DFT results

Task: estimate the HSE06 hybrid DFT result for the H interstitial near the amorphous Al2O3/bixbyite In2O3(001) interface (bixbyite In2O3, d = 2.1 Å from interface 1, coordinated by 1 O for q = +1 and by 1 In for q = -1) (remark: one site in one model; shallow levels aren't counted; its depth differs with its charge).
Answer: stable net charge for EF anywhere between Ev and Ec of bixbyite In2O3 1 e